Mn2NiZnC (space group P4/mmm, tetragonal)
functional: SCAN
net magnetic moment: 1.34 μB per atom

Co3PtPdNi7 (space group Fmmm, orthorhombic)
functional: PBEsol
net magnetic moment: 0.91 μB per atom

Fe5Ga2Ge (space group I4/mmm, tetragonal)
functional: TASK
net magnetic moment: 1.51 μB per atom

Y3Fe2B2N3 (space group I4/mmm), spins ferromagnetic
functional: HSE06
net magnetic moment: 0.30 μB per atom